| Formula | Case | Theory | Remark | Mean bond length of OH bound to 2 cations (at the surface) [Å] | Mean Bader charge of OH bound to 2 cations (at the surface) [e] |
|---|---|---|---|---|---|
| free-standing α-PbO₂-type (Pbcn) TiO₂(100) slab with 6 cation layers | 1 adsorbed HF per face per 27 Å² surface unit cell, indices based on a 4.5 × 5.5 × 4.9 Å unit cell | r²SCAN+rVV10 | not checked against measurements | 1.99 | -0.57 |